| compound | space group | case | theory | remark | formation energy [eV per atom] |
|---|---|---|---|---|---|
| NbSe<sub>2</sub> | - | atomically thin sheet | MACE-MPA-0 (machine-learned potential) | - | -0.86 |
| TiPdGe | P4/nmm | - | rev-vdW-DF2 | - | -0.42 |
| GaCuF<sub>4</sub> | #65 | - | DFT (LDA) | doubtful: it includes the strain energy of another functional's geometry | -2.12 |
| Zn5S3Se2 | R3m | - | DFT-PBEsol | - | -0.75 |
| AlBiO<sub>3</sub> | #8 | - | MACE-MPA-0 (machine-learned potential) | - | -2.13 |
| HgNiCa | #62 | - | DFT-PBE | - | -0.25 |
| AlNO<sub>4</sub> | #82 | - | SevenNet-l3i5+D3(BJ) (machine-learned potential) | - | -1.07 |
| Ni<sub>2</sub>FeO<sub>4</sub> | #227 | - | DFT-PBE | doubtful: the cells may be in different spin or electronic states, so their differences needn't come from the stated change | -0.80 |
| Mg2EuSb2 | P-3m1, trigonal | - | MACE-MPA-0 (machine-learned potential) | - | -0.75 |
| RhAl<sub>2</sub> | #123 | - | WC | - | -0.69 |
| ReMoTe<sub>4</sub> | #187 | - | rSCAN | doubtful: it includes the strain energy of another functional's geometry | -0.06 |
| CoTiSi | #189 | - | DFT (LDA) | doubtful: it includes the strain energy of another functional's geometry | -0.88 |
| NaH2As3O9 | P-1 | - | LAK | doubtful: it includes the strain energy of another functional's geometry | -1.42 |
| InGaO<sub>3</sub> | #161 | - | DFT (LDA) | doubtful: it includes the strain energy of another functional's geometry | -2.01 |
| Sn<sub>2</sub>TiHfS<sub>8</sub> | #12 | - | AM05 | doubtful: it includes the strain energy of another functional's geometry | -0.81 |
| CuC<sub>2</sub>N<sub>2</sub>Te<sub>2</sub> | #12 | - | DFT-PBE | doubtful: it includes the strain energy of another functional's geometry | 0.48 |